1. Pb-doped BaTiO3 perovskite (1 Pb replacing Ba per 8 f.u.), at equilibrium lattice parameters: HSE06 on r2SCAN+rVV10 geometries (remark: not checked against measurements) total energy relative to the perovskite end members (0.875 BaTiO3 + 0.125 PbTiO3) 17.4 meV per formula unit